{"formula": "CdSiN2", "sg": "Pmc2_1", "case": "(010) face, sites: 1", "xc": "RPA, on RPBE's structures", "adsorption energy of CO in the RPA [eV]": -0.10}
{"formula": "TaV3C", "sg": "Pnma", "case": "(201) face", "xc": "PBEsol", "surface energy [J/m²]": 3.16}
{"formula": "Li2TaNbO6", "sg": "R3", "xc": "G0W0@r2SCAN (with r2SCAN's spin-orbit coupling added)", "calculated least direct gap by G0W0 with spin-orbit coupling [eV]": 5.50, "calculated excess of the least direct gap over the band gap by G0W0 with spin-orbit coupling [eV]": 0.07}
{"formula": "ZnAlON", "sg": "Pmc21", "xc": "r2SCAN", "depth of the self-trapped hole's level [eV]": 0.70, "hole self-trapping energy [eV]": 0.11}
{"formula": "K2NiF4-type K2MgF4", "xc": "r2SCAN", "shear modulus [GPa]": 28, "Young's modulus [GPa]": 72}
{"formula": "La3Co4Si4", "sg": "I-43m", "xc": "PBEsol", "density [g/cm³]": 6.79, "energy above competing phases [meV/atom]": 47, "states at Fermi level [per eV per atom]": 0.72}
{"formula": "In2Cr3O8", "sg": "C2/m", "xc": "r2SCAN+rVV10", "elongation of the equilibrium shape": 1.062, "flatness of the equilibrium shape": 1.01, "share of the equilibrium shape on its main form of face [%]": 31, "mean surface energy of the equilibrium shape [J/m²]": 1.47, "formation energy of a 5 nm particle [eV per atom]": -2.055, "sphericity of the equilibrium shape": 0.93}
{"formula": "ScNbTe5", "sg": "P21/m", "xc": "r2SCAN+rVV10", "volume [Å³ per atom]": 29.3}
{"formula": "TiSnS3", "sg": "Pnma", "xc": "HSE06+D3", "net moment [μB per atom]": 0.00}
{"formula": "Sr8Mn3N8", "sg": "C2/m", "xc": "r2SCAN", "density [g/cm³]": 4.46, "energy above competing phases [meV/atom]": 17, "cohesive energy [eV/atom]": 4.13, "states at Fermi level [per eV per atom]": 0.24}
{"formula": "AgAuSnTe3", "sg": "P21/m", "xc": "r2SCAN+rVV10", "net moment [μB per atom]": 0.00}
{"formula": "CsInF3", "sg": "Fm-3m", "xc": "r2SCAN, harmonic", "lowest optical phonon at Γ (negative if imaginary) by r2SCAN [cm⁻¹]": -25, "highest phonon at Γ without the LO shift by r2SCAN [cm⁻¹]": 475, "lowest phonon among the waves that double the cell (negative if imaginary) by r2SCAN [cm⁻¹]": -29, "most imaginary phonon (negative, or 0 if there is none) by r2SCAN [cm⁻¹]": -34, "top of the phonon spectrum by r2SCAN [cm⁻¹]": 475}
{"formula": "Cu4ZrTe4", "sg": "P-43m", "xc": "HSE06", "calculated band gap [eV]": 2.02}
{"formula": "orthorhombic CaVO3", "sg": "Pnma", "case": "(120) face", "xc": "r2SCAN", "surface energy [J/m²]": 0.94}
{"formula": "Zr5Al3N", "sg": "P63/mcm", "case": "neutral N vacancy, N-rich", "xc": "r2SCAN", "defect formation energy [eV]": 3.62}
{"formula": "TlZnScS3", "sg": "Cmcm", "xc": "r2SCAN+rVV10", "energy of formation [eV per atom]": -1.35}